First-principles data

At the r2SCAN+rVV10 level, the reaction O-[C4H12NSi]* + Hf(NMe2)4 → O-Hf(NMe2)3* + [C4H12NSi]NMe2 (Hf(NMe2)4 = tetrakis(dimethylamido)hafnium) at a full inhibitor layer of bis(dimethylamino)dimethylsilane (bound by SiMe2(NMe2)2 + H* → SiC4H12N* + C2H7N; 1.8 per nm²), less one molecule per cell, on non-crystalline Al₂O₃ with 7.2 surface OH groups per square nanometer (simulation cell cross-section 1.11 nm²) (remark: not checked against measurements; from a constrained structure, not a true saddle; one patch of a glass that a learned potential made; the slab has a lower form) shows an ETS relative to the separated reactants of 0.04 eV.

At the r2SCAN+rVV10 level, the reaction HfCl4 → HfCl4* (between the inhibitors) at a full inhibitor layer of ethanol (bound by EtOH → C2H5O* + ½ H2; 6.7 per nm²), less one molecule per cell, on clean TiN(100) (simulation cell cross-section 1.78 nm²) (remark: not checked against measurements; the top may be a constrained point on the way into the layer) shows an ETS relative to the separated reactants of -0.38 eV and an activation energy from the adsorbed state of 0.15 eV.

At the rev-vdW-DF2//r2SCAN+rVV10 level, the reaction [C5H7O2]* + WF6 → F* + [C5H7O2]WF5 at a full inhibitor layer of acetylacetone (enol) (bound by Hacac + NH2* → C5H7O2* + NH3; 3.4 per nm²) on a-Si₃N₄ with 4.3 NH₂/nm² and 4.3 NH/nm² (simulation cell cross-section 1.16 nm²) (remark: not checked against measurements; a higher saddle may lie on the way; an unconfirmed saddle; its edge-sharing tetrahedra may be unusually reactive; one patch of a glass that a learned potential made; the slab has a lower form) shows an ETS relative to the separated reactants of 2.83 eV.

According to r2SCAN+rVV10, the reaction [C5H7N2]* + Ru(tmm)(CO)3 → [C5H7N2]Ru(tmm)(CO)2* + CO (Ru(tmm)(CO)3 = tricarbonyl(trimethylenemethane)ruthenium) at a full inhibitor layer of 1,3-dimethylimidazol-2-ylidene (bound by IMe → C5H7N2* + ½ H2; 3.8 per nm²) on bare Ru(0001) (1.57 nm² cell) (remark: not checked against measurements; from a constrained structure, not a true saddle) has an ETS relative to the separated reactants of 4.01 eV and an activation energy from the adsorbed state of 4.55 eV.

According to ωB97M-V//r2SCAN+rVV10, the reaction [C5H13O2Si]* + Hf(NEtMe)4 → NEtMe* + [C5H13O2Si]Hf(NEtMe)3* (Hf(NEtMe)4 = tetrakis(ethylmethylamido)hafnium) at a full inhibitor layer of trimethoxy(propyl)silane (bound by Si(nPr)(OMe)3 + H* → SiC5H13O2* + CH4O; 2.5 per nm²) on amorphous HfO2 with 6.7 OH per nm² (1.19 nm² cell) (remark: not checked against measurements; from a constrained structure, not a true saddle; one patch of a glass that a learned potential made) has an ETS relative to the separated reactants of 1.47 eV and an activation energy from the adsorbed state of 2.31 eV.

According to r2SCAN+rVV10, the reaction RuCp2 → C10H9Ru* + H* (by C-H scission; RuCp2 = bis(cyclopentadienyl)ruthenium) on bare W(110) surface (simulation cell cross-section 1.13 nm²) (remark: this method missed its lab check on barriers; crowded by its periodic images) has an ETS relative to the separated reactants of -3.43 eV.

At the optB88-vdW//r2SCAN+rVV10 level, the reaction O-H* + Hf(MeCp)2Me(OMe) → O-Hf(MeCp)2(OMe)* + CH4 (Hf(MeCp)2Me(OMe) = methoxo(methyl)bis(methylcyclopentadienyl)hafnium) at a full inhibitor layer of acetic acid (bound by AcOH + OH* → C2H3O2* + H2O; 3.4 per nm²), less one molecule per cell, on amorphous SiO2 with 4.1 OH per nm² (1.45 nm² cell) (remark: not checked against measurements; one patch of a glass that a learned potential made; the slab has a lower form) shows an ETS relative to the separated reactants of -0.30 eV, an activation energy from the adsorbed state of 1.03 eV, an increase in TS energy caused by the inhibitor, relative to the uninhibited surface, each at its best site of 0.76 eV, a ΔE_rxn (separated reactants → adsorbed products) of -2.62 eV and a ΔE_rxn (separated reactants → separated products) of -2.39 eV.

According to PBE0-D3(BJ) on r2SCAN+rVV10 geometries, the reaction Si-C + HF → Si-F + H-C of one molecule with one Si-C bond in Si₃₆N₂₂C₂₈H₅₄ model of a-SiCN:H at 39 at% H (one representative site: d(Si–C) = 1.91 Å, attacked Si neighbors 1 N + 3 C, leaving C neighbors 4 Si, ∠Si–C–Si = 99°, 102°, 108° from this bond) (remark: barely checked against measurements; the glass is a bond-switching model; probably about 0.2 eV too low, to judge by coupled cluster on molecules) has a transition-state energy relative to the gas-phase molecule and pristine glass of 1.80 eV and an activation energy Ea from the lowest-energy pre-reaction state at the bond of 2.10 eV.

According to r2SCAN+rVV10, the reaction Hf(NMe2)4 → C8H23HfN4* + H* (by C-H scission; Hf(NMe2)4 = tetrakis(dimethylamido)hafnium) at a full inhibitor layer of CF3COOH (bound by CF3COOH → C2O2F3* + ½ H2; 6.1 per nm²) on bare Cu(111) surface (simulation cell cross-section 1.48 nm²) (remark: not checked against measurements; a higher saddle may lie on the way; a surface atom is drawn up, over an unknown barrier; an unconfirmed saddle; the inhibitors move aside, over an unknown barrier) has an ETS relative to the separated reactants of 2.24 eV.

According to r2SCAN on r2SCAN+rVV10 geometries, the reaction Ge-O + H2 → Ge-H + H-O of one molecule with one Ge-O bond in vitreous GeO₂ (one site chosen for a low-lying TS, d(Ge–O) = 1.77 Å, ∠Ge–O–Ge = 116°, 4 O on the attacked Ge, 2 Ge on the leaving O) (remark: barely checked against measurements; a learned potential made the glass; probably about 0.2 eV too low, to judge by coupled cluster on molecules; reducing the cations instead may be far more favourable) has a transition-state energy relative to the gas-phase molecule and pristine glass of 1.41 eV and an activation energy Ea from the lowest-energy pre-reaction state at the bond of 1.43 eV.

At the PBE0-D3(BJ) on r2SCAN+rVV10 geometries level, the reaction Si-O + H2O → Si-OH + H-O of one molecule with one Si-O bond in amorphous SiO_x (x = 1.5) in a supercell of composition Si₄₄O₆₆ (attack at the Si of one SiO4 unit, 1.6 Å bond taken as typical, leaving O shared by 2 Si with a bridging angle of 156°) (remark: barely checked against measurements; the glass is a bond-switching model; probably about 0.2 eV too low, to judge by coupled cluster on molecules; the attacked bond doesn't fully break; a higher saddle may lie on the way) shows a transition-state energy relative to the gas-phase molecule and pristine glass of 1.44 eV and an activation energy Ea from the lowest-energy pre-reaction state at the bond of 1.32 eV.

According to r2SCAN+rVV10, the reaction Mo(cht)(CO)3 → Mo(cht)(CO)2* + CO* (Mo(cht)(CO)3 = tricarbonyl(cycloheptatriene)molybdenum) at a full inhibitor layer of acetylacetone (enol) (bound by Hacac → C5H7O2* + ½ H2; 3.3 per nm²) on bare Mo(110) surface (simulation cell cross-section 1.54 nm²) (remark: not checked against measurements; from a constrained structure, not a true saddle) has an ETS relative to the separated reactants of 3.12 eV, an activation energy from the adsorbed state of 3.81 eV and an increase in TS energy caused by the inhibitor, relative to the uninhibited surface, each at its best site of 8.73 eV.